r2SCAN run on Ni3O4 in Cmmm finished: longest distance from O to its first shell of neighbours = 2.043 Å
r2SCAN+D3(BJ) run on O11Sc2Si4 in P-1, +1.6% axial strain in the [100] direction finished: computed smallest direct gap = 4.762 eV